First-principles data

Bi3As5 [R3m]
functional: DFT-PBEsol
remark: doubtful
DOS near EF (about ±0.2 eV): 0.087 states/eV per atom

HfZrVN3 [P3m1], -0.8% biaxial strain in the (0001) plane
functional: DFT-PBEsol
remark: doubtful
DOS near EF (about ±0.2 eV): 0.484 states/eV per atom
strain energy: 1.876 meV per atom
half-trace of the in-plane stress tensor (compression negative): -3.637 GPa

ZnSnCd2O4 [I4mm], on the lattice of ZnSnGe2O4
functional: DFT-PBE
DOS near EF (about ±0.2 eV): 0.194 states/eV per atom

magnesium silicon nitride (MgSiN2) [P-6m2], on the lattice of MgGeN2
functional: DFT-PBE
remark: doubtful
DOS near EF (about ±0.2 eV): 0.035 states/eV per atom

MgCu3O4 [Cm]
functional: DFT-PBE
DOS near EF (about ±0.2 eV): 1.014 states/eV per atom

silicon carbide (SiC) [P6_3/mmc]
functional: DFT (LDA)
DOS near EF (about ±0.2 eV): 0.116 states/eV per atom

IrInP [F-43m], on the lattice of IrInAs
functional: DFT (r2SCAN)
DOS near EF (about ±0.2 eV): 0.540 states/eV per atom
Fermi velocity averaged over the Fermi surface: 5.598 10⁵ m/s

Ta3Ag [Pm-3m]
functional: DFT-PBE
DOS near EF (about ±0.2 eV): 1.207 states/eV per atom
Fermi velocity averaged over the Fermi surface: 3.577 10⁵ m/s

Pb2ZnTe3 [I4/mmm]
functional: DFT (r2SCAN)
remark: doubtful
DOS near EF (about ±0.2 eV): 0.060 states/eV per atom

PdPtCo2O4 [C2/m], -2% biaxial strain in the (010) plane
functional: DFT (LDA)
DOS near EF (about ±0.2 eV): 0.140 states/eV per atom
half-trace of the in-plane stress tensor (compression negative): -12.29 GPa

SnReS3Se [P3m1], +2.4% uniaxial strain along [0001], other dimensions held
functional: SCAN
DOS near EF (about ±0.2 eV): 0.416 states/eV per atom

Sn2PbSi5 [Pm]
functional: DFT-PBEsol
DOS near EF (about ±0.2 eV): 0.032 states/eV per atom

TaNbN [P3m1], +1% uniaxial strain along [0001]
functional: PW91
DOS near EF (about ±0.2 eV): 0.391 states/eV per atom
Fermi velocity averaged over the Fermi surface: 6.296 10⁵ m/s

ReSSe [P-3m1]
functional: SCAN
DOS near EF (about ±0.2 eV): 0.589 states/eV per atom

Cu2AuBi [F-43m]
functional: DFT (r2SCAN)
remark: doubtful: the k-mesh, or the interpolation on it, may be too coarse
DOS near EF (about ±0.2 eV): 0.449 states/eV per atom
Fermi velocity averaged over the Fermi surface: 7.043 10⁵ m/s

La3Tl [Pm-3m]
functional: LDA+SOC
DOS near EF (about ±0.2 eV): 1.360 states/eV per atom